DFT results

Ca₂ZrO₄ (Pbam, orthorhombic) by r2SCAN meta-GGA -> net magnetic moment μ 0.00 μB/atom